## Ba3Cd2As2F4 [I4/mmm, tetragonal]
r²SCAN+rVV10 results
magnetization M: 0.0 μB/atom

## Ti6SnN3 [P63/mmc, hexagonal]
DFT-r2SCAN results
magnetization M: 0.0 μB/atom

## Ta6CN2 [P312, trigonal]
rev-vdW-DF2 results
magnetization M: 0.0 μB/atom

## Zr3NbN [Pm-3m, cubic]
DFT-r2SCAN results
magnetization M: 0.0 μB/atom

## TiNi3PtAl [I4/mmm, tetragonal]
DFT-r2SCAN results
magnetization M: 0.0 μB/atom

## SrGe2As2 [P42mc, tetragonal]
DFT-r2SCAN results
magnetization M: 0.0 μB/atom

## triiron silicide [Fm-3m, cubic]
DFT-r2SCAN results
magnetization M: 1.6 μB/atom
expt.: saturation moment per atom 1.15 μB (D0_3, polycrystal, 300 K, MPMS magnetometry)

## MnTi3N4 [R-3m, rhombohedral]
DFT-r2SCAN results
magnetization M: 0.0 μB/atom